Calculated properties

Formula, Symmetry, Functional, Remark, E_f [eV atom⁻¹]
orthorhombic TaWN2, #44, r2SCAN+SOC, -, -0.7
MnRh2Cu6, C2/m, DFT-HSE06, doubtful: it includes the strain energy of another functional's geometry, -0.1
monoclinic C6H8P2O4, #14, rVV10, -, -0.4
orthorhombic Hf3TiCu2, #38, rMS-RPBEl, doubtful: it includes the strain energy of another functional's geometry, -0.1
tetragonal In2GaAlO4, #82, DFT-HSE06, -, -1.7
tetragonal Ni9ZnBi2, #123, MS0, doubtful, 0.1
triclinic Li4Ga2Al2Se3S5, #1, DFT-r2SCAN, doubtful: it includes the strain energy of another functional's geometry, -1.3
hexagonal MgPtGa, #189, SCAN+rVV10, -, -0.9
HfAlS2, R-3m, MS1, -, -1.0
triclinic C42H24N16S2, #2, r2SCAN+D3(BJ), -, 0.1
hexagonal SrPd2In, #194, DFT-PBEsol, -, -0.6
tetragonal BaAuGe3, #107, DFT-r2SCAN, -, -0.5